With DD-r²SCAN, we obtain for W on Hf's site in monoclinic HfO2 in P21/c (net spin 2 μB at charge -2 and 1 μB at charge -3, in a metastable form at charge -2) (remark: one charge is never the lowest (negative U); the same atoms are lower as another defect; one vibration describes it poorly; the host also self-traps holes; such values missed their lab check) a full width at half maximum of the emission band at 0 K for hole capture at charge -3 of 0.44 eV.
Calculations on an O atom (bonded to 2 In and 2 Zn; 3.12 Å from the defect) at an O vacancy holding one H (charge -1; as H on metal; the missing O was bonded to 2 Ga and 1 Zn; nearest metals Ga at 1.9 Å, Zn at 2.5 Å, Ga at 2.9 Å, Ga at 3.1 Å and In at 3.6 Å) in amorphous InGaZnO4 with LAK on r²SCAN geometries (remark: such values missed their lab check; a learned potential made the glass; metals trap two of the electrons, and in HSE06 such forms are almost never as stable as charge +1; includes a lasting rearrangement of the glass; the sign means little, as η is near 1) yield a C_Q (e²qQ/h) of ¹⁷O of -1.97 MHz.